Ti$_3$AuH$_3$ in Pm-3n, $\mathrm{Mo_{Ti}}$, sublattice concentration 1/12 by WC (remark: doubtful: it includes the strain energy of another functional's geometry) => substitution energy 1.23 eV
CoPt3Ni3 in Imm2, (010) surface, 9.0 Å film by PBEsol => surface energy 2.46 J/m²
Nb4Fe2NiPtSn4 in I-4 by evGW@r²SCAN => calculated band gap 0.31 eV
La$_5$NO$_2$S$_4$ in P-1, $\mathrm{Si_{N}}$, sublattice concentration 1/4 by HSE06 => lattice constant a 4.152 Å, lattice constant b 8.210 Å, lattice constant c 16.68 Å, mean distance from the doped site to its 4 nearest neighbours 2.748 Å, change in volume per atom 2.356 %
ScAlGe in I4/mmm by PET-OMat-S (machine-learned potential) => shear modulus (Hill average) 46.13 GPa, Young's modulus (Hill average) 117.1 GPa, elastic constant C11 141.8 GPa, elastic constant C12 70.53 GPa, elastic constant C13 36.92 GPa, elastic constant C33 187.2 GPa
HfSn2PtSe8 in Cm, sheet, 1 layer by rVV10 => formation energy -0.43 eV per atom
Au$_2$Cu$_3$ in Immm by MACE-MPA-0 (machine-learned potential) => lowest optical phonon at the zone centre (negative if imaginary) 55.78 cm⁻¹
zircon lutetium orthovanadate, $\mathrm{Br_{O}}$, sublattice concentration 1/24 by PBEsol => substitution energy 4.63 eV
WMo3S2Te6 in Pmm2, neutral S-on-Te antisite (site 2 of 3), 24-atom cell, from the pure elements by LDA (remark: doubtful: it includes the strain energy of another functional's geometry) => formation energy -0.74 eV
ScCuHfS$_4$ in Imma, $\mathrm{Cl_{S}}$ (next to 1 Cu, 1 Hf and 2 Sc), sublattice concentration 1/16 by PET-OMat-S (machine-learned potential) => substitution energy -0.40 eV
ordered CuGa$_{0.75}$Al$_{0.25}$O$_2$ in P-3m1 by MACE-MPA-0 (machine-learned potential) => elastic constant C44 31.97 GPa, Poisson's ratio (Hill average) 0.319
ordered HfTa$_{0.5}$Nb$_{0.5}$Ge in Immm, $\mathrm{Ti_{Hf}}$, sublattice concentration 1/10 by HSE03 => density of states within about 0.4 eV of the Fermi level 0.393 states/eV per atom
LuSi in P21/m by HSE06 => elastic Debye temperature 360.9 K
AuIn3 in Pmmn, (001) surface, 18.1 Å film by HSE06 => calculated band gap 0.00 eV
HfCoSi in Pnma by HSE06 (remark: doubtful: it includes the strain energy of another functional's geometry) => formation energy -0.69 eV per atom
CdS (cadmium sulfide) in P4$_2$/mnm by MACE-MPA-0 (machine-learned potential) => shear modulus (Hill average) 14.22 GPa, Young's modulus (Hill average) 38.95 GPa, elastic constant C11 63.02 GPa, elastic constant C12 38.58 GPa, elastic constant C13 42.49 GPa, elastic constant C33 81.15 GPa [experimental value: CdS (P63mc): Young's modulus = 45 GPa; CdS (hexagonal, P63mc): shear modulus = 15 GPa (293 K, polycrystal average from single-crystal data)]
(100) ordered In$_{0.6}$Ga$_{0.4}$P surface in Imm2, 8.0 Å slab by r²SCAN+D3(BJ)-ATM => surface energy 0.86 J/m²
MgInAlO$_4$ in Cm by M05-2X => calculated widest gap near the Fermi level 7.762 eV, calculated gap between filled and empty levels 7.762 eV
CdHgZn3Te5 in R3m by Stillinger-Weber (force field) => volume 30.4 Å³ per atom
LaB3O6 in C2/c, Se substituting for O (site 1 of 3), 1 in 36 by HSE06 => substitution energy 5.64 eV
Au$_2$AgZn in P4/mmm by rVV10 (remark: doubtful: it includes the strain energy of another functional's geometry) => formation energy -0.11 eV per atom
SrMg$_2$In$_6$ in Immm by HSE06 => density of states within about 0.2 eV of the Fermi level 0.299 states/eV per atom
InBi2Te4 in R-3m, sheet, 1 layer by LDA => work function 4.93 eV
Al$_2$O$_3$ (alumina) in P2$_1$/c, $\mathrm{P_{O}}$ (site 1 of 3), x_P = 4.17% by MS1 => net spin moment of the cell 1.002 μB, largest spin moment on one atom 0.323 μB